Simulation summary

RPBE run on ruthenium metal (Ru) in P6₃/mmc, [1-100] shear on (0001) at fixed hydrostatic p = 4 GPa, other σij relaxed, σ and ε taken with respect to the unsheared state at p finished: Cauchy shear stress at 1.4% shear strain = 2.60 GPa, Cauchy shear stress at 3.5% shear strain = 6.41 GPa, Cauchy shear stress at 7% shear strain = 12.1 GPa, Cauchy shear stress at 10.5% shear strain = 15.7 GPa, Cauchy shear stress at 12.2% shear strain = 16.6 GPa, Cauchy shear stress at 14% shear strain = 16.2 GPa
DFT-r2SCAN run on aluminum nitride (AlN) in P6₃mc, ordered substitutional alloy with Si occupying 1/8 of the N sites, WZ structure, P3m1 Al₈N₇Si cell, charge state q = 0, (10-10)[-12-10] shear loading, other σij = 0 finished: Cauchy shear stress at 1.4% shear strain = 0.43 GPa, Cauchy shear stress at 3.5% shear strain = 1.35 GPa, Cauchy shear stress at 7% shear strain = 3.51 GPa, Cauchy shear stress at 10.5% shear strain = 6.01 GPa, Cauchy shear stress at 14% shear strain = 8.53 GPa, Cauchy shear stress at 17.5% shear strain = 10.5 GPa
RPBE run on molybdenum disilicide (MoSi₂) in I4/mmm, C11b lattice, shear plane (110), shear direction [1-11], 8 GPa isotropic pressure maintained, all other σij relaxed, σ and ε taken from the pressurized state finished: Cauchy shear stress at 21% shear strain = 29.2 GPa, Cauchy shear stress at 24.5% shear strain = 30.3 GPa, Cauchy shear stress at 28% shear strain = 29.9 GPa, Cauchy shear stress at 31.5% shear strain = 27.3 GPa
RPBE run on GaN in P63mc, ordered alloy with In on 1 of 6 Ga sites, wurtzite structure, neutral Ga5InN6 cell of symmetry P31m, in shear on (10-10) along [-12-10], other stresses relaxed finished: Cauchy shear stress at 21% shear strain = 14.8 GPa, Cauchy shear stress at 24.5% shear strain = 15.8 GPa, Cauchy shear stress at 28% shear strain = 16.1 GPa, Cauchy shear stress at 31.5% shear strain = 15.8 GPa
DFT-PBEsol run on gallium(III) oxide (Ga₂O₃) in C2/m, monoclinic β-gallia structure with a > c > b and β = 104°, sheared along [011] on (100), all other stresses zero finished: Cauchy shear stress at 21% shear strain = 15.9 GPa, Cauchy shear stress at 22.8% shear strain = 16.5 GPa, Cauchy shear stress at 23.2% shear strain = 16.4 GPa
DFT-r2SCAN run on tungsten (W) in Im-3m, [-1-11] shear on (112) at fixed hydrostatic p = 4 GPa, other σij relaxed, σ and ε taken with respect to the unsheared state at p finished: Cauchy shear stress at 1.4% shear strain = 2.47 GPa, Cauchy shear stress at 3.5% shear strain = 6.01 GPa, Cauchy shear stress at 7% shear strain = 11.4 GPa, Cauchy shear stress at 10.5% shear strain = 15.6 GPa, Cauchy shear stress at 14% shear strain = 18.6 GPa, Cauchy shear stress at 17.5% shear strain = 19.6 GPa
DFT-r2SCAN run on silicon (Si) in Fd-3m, (001)[110] shear loading, all other σij = 0 finished: Cauchy shear stress at 21% shear strain = 14.9 GPa, Cauchy shear stress at 24.5% shear strain = 16.3 GPa, Cauchy shear stress at 28% shear strain = 16.9 GPa, Cauchy shear stress at 29.8% shear strain = 16.8 GPa, Cauchy shear stress at 31.5% shear strain = 16.2 GPa
DFT-r2SCAN run on molybdenum (Mo) in Im-3m, (112)[-1-11] shear loading, all other σij = 0 finished: Cauchy shear stress at 19.2% shear strain = 16.3 GPa, Cauchy shear stress at 21% shear strain = 15.6 GPa
DFT-r2SCAN run on indium(III) phosphide (InP) in F-43m, ordered substitutional alloy with C occupying 1/8 of the In sites, cell formula In₇CP₈, SG F-43m, charge 0, shear plane (111), shear direction [11-2], other σij = 0 finished: Cauchy shear stress at 21% shear strain = 2.75 GPa, Cauchy shear stress at 22.8% shear strain = 2.68 GPa, Cauchy shear stress at 24.5% shear strain = 1.32 GPa
DFT-r2SCAN run on tantalum metal (Ta) in Im-3m, (110)[1-11] shear loading, all other σij = 0 (remark: the structure may change to another form before the highest stress) finished: Cauchy shear stress at 12.2% shear strain = 5.14 GPa, Cauchy shear stress at 14% shear strain = 5.40 GPa, Cauchy shear stress at 17.5% shear strain = 6.69 GPa, Cauchy shear stress at 21% shear strain = 7.46 GPa, Cauchy shear stress at 22.8% shear strain = 7.42 GPa, Cauchy shear stress at 24.5% shear strain = 6.89 GPa
DFT-r2SCAN run on gold (Au) in Fm-3m, (110)[001] shear loading, all other σij = 0 finished: Cauchy shear stress at 1.4% shear strain = 0.33 GPa, Cauchy shear stress at 3.5% shear strain = 0.84 GPa, Cauchy shear stress at 7% shear strain = 1.52 GPa
DFT-PBEsol run on tungsten disilicide (WSi₂) in I4/mmm, C11b, (110)[1-11] shear at constant hydrostatic stress σh = 2 GPa (tensile), other σij relaxed, stress and strain referenced to the state under σh alone finished: Cauchy shear stress at 21% shear strain = 27.3 GPa, Cauchy shear stress at 24.5% shear strain = 27.8 GPa, Cauchy shear stress at 28% shear strain = 27.0 GPa
RPBE run on calcium fluoride (CaF₂) in Fm-3m, cubic fluorite, shear plane (111), shear direction [11-2], all other σij = 0 (remark: past the first instability in r2SCAN) finished: Cauchy shear stress at 17.5% shear strain = 4.66 GPa, Cauchy shear stress at 19.2% shear strain = 4.56 GPa, Cauchy shear stress at 21% shear strain = 4.23 GPa
DFT-PBEsol run on gallium(III) arsenide (GaAs) in F-43m, [11-2] shear on (111) at fixed hydrostatic p = 8 GPa, other σij relaxed, σ and ε taken with respect to the unsheared state at p finished: Cauchy shear stress at 21% shear strain = 4.15 GPa, Cauchy shear stress at 24.5% shear strain = 4.09 GPa, Cauchy shear stress at 28% shear strain = 3.94 GPa
DFT-r2SCAN run on STO (SrTiO₃) in Pm-3m, cubic perovskite lattice, sheared along [100] on the (001) plane, other strains unconstrained (remark: in r2SCAN the structure is unstable, or nearly so, even before it's strained) finished: Cauchy shear stress at 1.4% shear strain = 1.72 GPa, Cauchy shear stress at 3.5% shear strain = 4.30 GPa, Cauchy shear stress at 7% shear strain = 8.63 GPa, Cauchy shear stress at 10.5% shear strain = 13.0 GPa, Cauchy shear stress at 14% shear strain = 17.5 GPa, Cauchy shear stress at 17.5% shear strain = 21.8 GPa
RPBE run on silicon carbide (SiC) in F-43m, (111)[11-2] shear loading, all other σij = 0 finished: Cauchy shear stress at 1.4% shear strain = 2.06 GPa, Cauchy shear stress at 3.5% shear strain = 4.96 GPa, Cauchy shear stress at 7% shear strain = 9.32 GPa, Cauchy shear stress at 10.5% shear strain = 13.1 GPa, Cauchy shear stress at 14% shear strain = 16.3 GPa, Cauchy shear stress at 17.5% shear strain = 19.0 GPa
DFT-PBEsol run on rhodium metal (Rh) in Fm-3m, (110)[001] shear loading, all other σij = 0 (remark: past the first instability in r2SCAN) finished: Cauchy shear stress at 30.6% shear strain = 35.9 GPa, Cauchy shear stress at 31.5% shear strain = 34.8 GPa
RPBE run on zinc(II) oxide (ZnO) in P6₃mc, wurtzite phase, under pure shear stress on the (11-20) plane in the [0001] direction finished: Cauchy shear stress at 1.4% shear strain = 0.52 GPa, Cauchy shear stress at 3.5% shear strain = 1.30 GPa, Cauchy shear stress at 7% shear strain = 2.60 GPa, Cauchy shear stress at 10.5% shear strain = 3.90 GPa, Cauchy shear stress at 14% shear strain = 5.19 GPa, Cauchy shear stress at 17.5% shear strain = 6.47 GPa
optB88-vdW run on carbon (C) in P6₃/mmc, graphite-type structure, (0001)[2-1-10] shear, all other stress components relaxed (remark: so low a stress is rough, and there may be a later peak) finished: Cauchy shear stress at 1.4% shear strain = 0.05 GPa, Cauchy shear stress at 3.5% shear strain = 0.12 GPa, Cauchy shear stress at 7% shear strain = 0.20 GPa, Cauchy shear stress at 8.8% shear strain = 0.22 GPa, Cauchy shear stress at 9.6% shear strain = 0.22 GPa, Cauchy shear stress at 10.5% shear strain = 0.21 GPa
RPBE run on lithium tantalate (LiTaO₃) in R3c, LiNbO₃-type phase, under pure shear stress on (0001) along [-1100] finished: Cauchy shear stress at 12.1% shear strain = 6.88 GPa, Cauchy shear stress at 14% shear strain = 6.76 GPa
DFT-r2SCAN run on niobium metal (Nb) in Im-3m, (001)[100] shear loading, all other σij = 0 (remark: the structure may change to another form before the highest stress) finished: Cauchy shear stress at 4.4% shear strain = 0.34 GPa, Cauchy shear stress at 5.2% shear strain = 0.30 GPa, Cauchy shear stress at 6.1% shear strain = 0.31 GPa, Cauchy shear stress at 7% shear strain = 0.45 GPa, Cauchy shear stress at 10.5% shear strain = 1.91 GPa, Cauchy shear stress at 14% shear strain = 3.82 GPa
DFT-PBEsol run on aluminum (Al) in Fm-3m, (001)[100] shear loading, all other σij = 0 (remark: past the first instability in r2SCAN) finished: Cauchy shear stress at 17.5% shear strain = 4.62 GPa, Cauchy shear stress at 19.2% shear strain = 4.54 GPa, Cauchy shear stress at 21% shear strain = 4.41 GPa
DFT-r2SCAN run on copper (Cu) in Fm-3m, (001)[100] shear loading, all other σij = 0 finished: Cauchy shear stress at 1.4% shear strain = 1.28 GPa, Cauchy shear stress at 3.5% shear strain = 3.12 GPa, Cauchy shear stress at 7% shear strain = 5.64 GPa, Cauchy shear stress at 8.8% shear strain = 6.46 GPa, Cauchy shear stress at 10.5% shear strain = 6.96 GPa, Cauchy shear stress at 11.2% shear strain = 7.04 GPa
DFT-r2SCAN run on silicon nitride (Si₃N₄) in P6₃/m, structure type β-Si₃N₄, shear loading on (01-10) parallel to [0001], other σij = 0 finished: Cauchy shear stress at 21% shear strain = 20.4 GPa, Cauchy shear stress at 23.1% shear strain = 21.6 GPa, Cauchy shear stress at 23.8% shear strain = 21.7 GPa, Cauchy shear stress at 24.5% shear strain = 21.6 GPa, Cauchy shear stress at 24.9% shear strain = 20.9 GPa
DFT-PBEsol run on lanthana (La₂O₃) in P-3m1, A-type structure, in shear on (0001) along [-12-10], other stresses relaxed (remark: the indices depend on the axes' setting, which may be turned 180° about c from the usual one) finished: Cauchy shear stress at 1.4% shear strain = 0.63 GPa, Cauchy shear stress at 3.5% shear strain = 1.51 GPa, Cauchy shear stress at 7% shear strain = 2.90 GPa, Cauchy shear stress at 10.5% shear strain = 4.07 GPa, Cauchy shear stress at 14% shear strain = 4.74 GPa, Cauchy shear stress at 17.5% shear strain = 5.00 GPa
DFT-PBEsol run on zirconium diboride (ZrB₂) in P6/mmm, AlB₂-type phase, under pure shear stress on (11-20) along [0001] finished: Cauchy shear stress at 1.4% shear strain = 3.73 GPa, Cauchy shear stress at 3.5% shear strain = 9.28 GPa, Cauchy shear stress at 7% shear strain = 18.2 GPa, Cauchy shear stress at 10.5% shear strain = 26.6 GPa, Cauchy shear stress at 14% shear strain = 34.2 GPa, Cauchy shear stress at 17.5% shear strain = 40.7 GPa
DFT-r2SCAN run on Ti in P63/mmc, in shear on (0001) along [2-1-10], other stresses relaxed (remark: in r2SCAN the structure is unstable, or nearly so, even before it's strained; sensitive to the electronic smearing) finished: Cauchy shear stress at 21% shear strain = 6.04 GPa
RPBE run on magnesia (MgO) in Fm-3m, (110)[1-10] shear loading, all other σij = 0 (remark: past the first instability in r2SCAN) finished: Cauchy shear stress at 17.5% shear strain = 10.4 GPa, Cauchy shear stress at 21% shear strain = 11.1 GPa, Cauchy shear stress at 24.5% shear strain = 11.4 GPa, Cauchy shear stress at 28% shear strain = 11.3 GPa, Cauchy shear stress at 31.5% shear strain = 10.9 GPa
RPBE run on ruthenium aluminide (RuAl) in Pm-3m, (123)[11-1] shear loading, all other σij = 0 finished: Cauchy shear stress at 1.4% shear strain = 1.25 GPa, Cauchy shear stress at 3.5% shear strain = 3.16 GPa, Cauchy shear stress at 7% shear strain = 6.39 GPa, Cauchy shear stress at 10.5% shear strain = 9.64 GPa, Cauchy shear stress at 14% shear strain = 12.7 GPa, Cauchy shear stress at 17.5% shear strain = 15.1 GPa
RPBE run on iridium (Ir) in Fm-3m, (001)[100] shear loading, all other σij = 0 finished: Cauchy shear stress at 1.4% shear strain = 3.44 GPa, Cauchy shear stress at 3.5% shear strain = 8.47 GPa, Cauchy shear stress at 7% shear strain = 16.1 GPa, Cauchy shear stress at 10.5% shear strain = 21.9 GPa
RPBE run on Ag in Fm-3m, in shear on (110) along [1-10], other stresses relaxed (remark: so low a stress is rough, and there may be a later peak) finished: Cauchy shear stress at 17.5% shear strain = 1.09 GPa, Cauchy shear stress at 21% shear strain = 0.94 GPa